Calculated properties

copper zirconium fluoride CuZrF6 (R-3, no. 148)
functional: PBEsol
mean atomic volume: 15.2 Å^3/atom